Sr2PdGa [R3m] | r2SCAN+rVV10 | average Bader volume of Sr 34.3 Å^3 | average Bader volume of Pd 33.3 Å^3 | average Bader volume of Ga 31.3 Å^3
Ca$_3$Mn$_3$(AsO$_4$)$_4$ [P2$_1$/c] | r2SCAN+U | average Bader volume of Ca 12.5 Å^3 | average Bader volume of Mn 11.3 Å^3 | average Bader volume of As 7.8 Å^3 | average Bader volume of O 16.2 Å^3
(NH$_4$)$_2$Fe(C$_2$O$_4$)Cl$_3$·2H$_2$O [P2$_1$/m] | r2SCAN+U+rVV10 | average Bader volume of N 16.2 Å^3 | average Bader volume of H 2.5 Å^3 | average Bader volume of Fe 8.4 Å^3 | average Bader volume of C 5.2 Å^3 | average Bader volume of O 17.1 Å^3 | average Bader volume of Cl 32.2 Å^3
Pd$_2$AuSn$_4$ [C2/m] | DFT-r2SCAN | average Bader volume of Pd 20.6 Å^3 | average Bader volume of Au 23.6 Å^3 | average Bader volume of Sn 22.5 Å^3
β-BaZn$_2$P$_2$ | DFT-r2SCAN | average Bader volume of Ba 26.4 Å^3 | average Bader volume of Zn 13.3 Å^3 | average Bader volume of P 26.7 Å^3
Nb$_3$Ir$_4$Ga [P4/mmm] | DFT-r2SCAN | average Bader volume of Nb 12.6 Å^3 | average Bader volume of Ir 18.7 Å^3 | average Bader volume of Ga 9.8 Å^3
V6SnGe [Pm-3] | DFT-r2SCAN | average Bader volume of V 12.2 Å^3 | average Bader volume of Sn 21.5 Å^3 | average Bader volume of Ge 18.7 Å^3
CsBa$_2$Al$_2$F$_{11}$ [I4/mmm] | DFT-r2SCAN | average Bader volume of Cs 35.5 Å^3 | average Bader volume of Ba 22.9 Å^3 | average Bader volume of Al 3.0 Å^3 | average Bader volume of F 14.7 Å^3
CuCoRhF6 [Pc] | r2SCAN+U | average Bader volume of Cu 10.0 Å^3 | average Bader volume of Co 9.4 Å^3 | average Bader volume of Rh 13.7 Å^3 | average Bader volume of F 12.5 Å^3
NbPd$_2$Cu$_2$ [C2/m] | DFT-r2SCAN | average Bader volume of Nb 13.0 Å^3 | average Bader volume of Pd 16.4 Å^3 | average Bader volume of Cu 12.3 Å^3
PuCoGa [P$\bar{6}$2m] | DFT-r2SCAN | average Bader volume of Pu 20.2 Å^3 | average Bader volume of Co 15.5 Å^3 | average Bader volume of Ga 16.2 Å^3
Sc$_3$MoO$_6$ [R$\bar{3}$] | r2SCAN+U | average Bader volume of Sc 8.8 Å^3 | average Bader volume of Mo 12.5 Å^3 | average Bader volume of O 13.6 Å^3
BaLaCu$_2$Sb$_2$ [P$\bar{3}$m1] | r2SCAN+rVV10 | average Bader volume of Ba 28.6 Å^3 | average Bader volume of La 23.2 Å^3 | average Bader volume of Cu 19.4 Å^3 | average Bader volume of Sb 34.4 Å^3
Co(N2H5)2(SO4)2 [P-1] | r2SCAN+U+rVV10 | average Bader volume of Co 9.4 Å^3 | average Bader volume of N 11.0 Å^3 | average Bader volume of H 2.5 Å^3 | average Bader volume of S 3.6 Å^3 | average Bader volume of O 15.3 Å^3
AgZn$_3$Ga$_4$ [C2/m] | DFT-r2SCAN | average Bader volume of Ag 17.9 Å^3 | average Bader volume of Zn 14.4 Å^3 | average Bader volume of Ga 18.2 Å^3
CrV5(PO4)6 [P1] | r2SCAN+U | average Bader volume of Cr 7.6 Å^3 | average Bader volume of V 8.3 Å^3 | average Bader volume of P 2.8 Å^3 | average Bader volume of O 14.8 Å^3
CuScCl$_4$ [C2/c] | r2SCAN+rVV10 | average Bader volume of Cu 15.9 Å^3 | average Bader volume of Sc 9.7 Å^3 | average Bader volume of Cl 28.3 Å^3
Sc$_2$FeIrGa$_4$ [Amm2] | DFT-r2SCAN | average Bader volume of Sc 11.4 Å^3 | average Bader volume of Fe 16.1 Å^3 | average Bader volume of Ir 23.8 Å^3 | average Bader volume of Ga 17.1 Å^3
NbOF$_3$ [Aem2] | r2SCAN+rVV10 | average Bader volume of Nb 8.9 Å^3 | average Bader volume of O 14.2 Å^3 | average Bader volume of F 13.5 Å^3
Sr2AuP2 [C2/m] | r2SCAN+rVV10 | average Bader volume of Sr 19.0 Å^3 | average Bader volume of Au 26.2 Å^3 | average Bader volume of P 28.6 Å^3
Zr$_2$Mn$_3$Ni$_4$ [C2/m] | DFT-r2SCAN | average Bader volume of Zr 13.8 Å^3 | average Bader volume of Mn 13.0 Å^3 | average Bader volume of Ni 14.6 Å^3
MgIr$_2$Al [P4/mmm] | DFT-r2SCAN | average Bader volume of Mg 4.7 Å^3 | average Bader volume of Ir 23.5 Å^3 | average Bader volume of Al 4.2 Å^3
Cs3InV2Cl9 [C2/m] | r2SCAN+U+rVV10 | average Bader volume of Cs 37.0 Å^3 | average Bader volume of In 24.8 Å^3 | average Bader volume of V 10.5 Å^3 | average Bader volume of Cl 29.9 Å^3
Ca$_3$AuZn$_2$ [P4/mmm] | DFT-r2SCAN | average Bader volume of Ca 14.8 Å^3 | average Bader volume of Au 34.8 Å^3 | average Bader volume of Zn 32.4 Å^3
ZrNi$_6$In [P4/mmm] | DFT-r2SCAN | average Bader volume of Zr 11.9 Å^3 | average Bader volume of Ni 12.6 Å^3 | average Bader volume of In 14.1 Å^3
Rb2Be2Si6O15 [Cmc21] | DFT-r2SCAN | average Bader volume of Rb 25.0 Å^3 | average Bader volume of Be 1.4 Å^3 | average Bader volume of Si 2.8 Å^3 | average Bader volume of O 17.3 Å^3
SrTiSi$_3$O$_9$ [P$\bar{6}$c2] | DFT-r2SCAN | average Bader volume of Sr 19.1 Å^3 | average Bader volume of Ti 6.7 Å^3 | average Bader volume of Si 2.8 Å^3 | average Bader volume of O 15.9 Å^3
KCr$_5$O$_8$ [C2/m] | r2SCAN+U | average Bader volume of K 17.9 Å^3 | average Bader volume of Cr 7.8 Å^3 | average Bader volume of O 12.3 Å^3
Y$_3$ScIr$_8$ [R3m] | DFT-r2SCAN | average Bader volume of Y 13.8 Å^3 | average Bader volume of Sc 11.0 Å^3 | average Bader volume of Ir 19.8 Å^3
Sr6Zn2In [Immm] | DFT-r2SCAN | average Bader volume of Sr 28.9 Å^3 | average Bader volume of Zn 48.3 Å^3 | average Bader volume of In 72.1 Å^3
LaMgPdGe$_2$ [I$\bar{4}$m2] | DFT-r2SCAN | average Bader volume of La 22.6 Å^3 | average Bader volume of Mg 6.0 Å^3 | average Bader volume of Pd 23.5 Å^3 | average Bader volume of Ge 24.6 Å^3
Ca2InBi3 [C2/c] | r2SCAN+rVV10 | average Bader volume of Ca 15.3 Å^3 | average Bader volume of In 29.2 Å^3 | average Bader volume of Bi 40.0 Å^3